Computed values

According to r²SCAN, TaN (space group P-6m2) (WC-type structure, in shear on (0001) along [2-1-10], other stresses relaxed) (remark: past the first instability in r2SCAN) has a shortest interatomic distance d(Ta–N) at the highest stress for pairs that were neighbours before straining of 2.09 Å and a max. Ta-N interatomic distance at max. stress (zero-strain neighbor list) of 2.55 Å.